Calculated properties

formula	symmetry	system	functional	remark	result
alpha-Al2O3	R-3c, #167	vanadium replacing Al, overall spin moment 2 μB when the defect charge is 0, 3 μB when it is -1	DD-r²SCAN	such values missed their lab check	E_rel (q = 0, from the q = -1 geometry) 1.23 eV; S_HR in charge state 0, from the geometry of charge state -1 13; ħΩ (charge 0, 0/-1 configuration coordinate) 85 meV; E_rel (q = -1, from the q = 0 geometry) 1.23 eV; S_HR in charge state -1, from the geometry of charge state 0 14; ħΩ (charge -1, 0/-1 configuration coordinate) 83 meV
zinc-blende SiC	-	point defect Ag_{Si}, overall spin moment 2 μB when the defect charge is +1, 3 μB when it is 0	hybrid DFT (HSE06)	such values missed their lab check	E_rel (q = +1, from the q = 0 geometry) 0.19 eV; S_HR in charge state +1, from the geometry of charge state 0 2.8; ħΩ (charge +1, +1/0 configuration coordinate) 54 meV; E_rel (q = 0, from the q = +1 geometry) 0.20 eV; S_HR in charge state 0, from the geometry of charge state +1 2.8; ħΩ (charge 0, +1/0 configuration coordinate) 57 meV
wurtzite AlN	-	point defect Re_{Al}, μ_tot(q = 0) = 4 μB, μ_tot(q = -1) = 5 μB, q = 0 in a metastable atomic configuration	HISS	such values missed their lab check	E_rel (q = 0, from the q = -1 geometry) 0.95 eV; S_HR in charge state 0, from the geometry of charge state -1 33; ħΩ (charge 0, 0/-1 configuration coordinate) 24 meV; E_rel (q = -1, from the q = 0 geometry) 1.00 eV; S_HR in charge state -1, from the geometry of charge state 0 33; ħΩ (charge -1, 0/-1 configuration coordinate) 25 meV
baddeleyite-type HfO2	-	Ba_{Hf}-V_{O}, O sublattice position coordinated by 3 Hf atoms, mean separation 2.08 Å, total spin magnetization 0 μB (charge state 0), 1 μB (charge state -1)	hybrid DFT (HSE06)	such values missed their lab check	E_rel (q = 0, from the q = -1 geometry) 1.30 eV; S_HR in charge state 0, from the geometry of charge state -1 50; ħΩ (charge 0, 0/-1 configuration coordinate) 22 meV; ħΩ (charge -1, 0/-1 configuration coordinate) 25 meV
diamond cubic Si	-	In_{Si}-C_{i}, overall spin moment 1 μB when the defect charge is 0, 0 μB when it is -1	DD-r²SCAN	such values missed their lab check	E_rel (q = 0, from the q = -1 geometry) 0.10 eV; S_HR in charge state 0, from the geometry of charge state -1 3.2; ħΩ (charge 0, 0/-1 configuration coordinate) 30 meV; E_rel (q = -1, from the q = 0 geometry) 0.10 eV; S_HR in charge state -1, from the geometry of charge state 0 3.2; ħΩ (charge -1, 0/-1 configuration coordinate) 31 meV